Simulation summary

compound & space group & functional & result \\
\hline
NiSO$_{4}$·H$_{2}$O & C2/c, No. 15 & HSE06 & computed least direct gap 5.58 eV \\
AsF & P-1 & r2SCAN+rVV10 & net magnetic moment 0.00 μB/atom \\
Li2 Ni1 S5 Sc2 & R$\bar{3}$m, No. 166 & r2SCAN & shear modulus 22 GPa; Young's modulus 56 GPa \\
Ta2CN & P63/mmc & r2SCAN & computed band gap 0.00 eV \\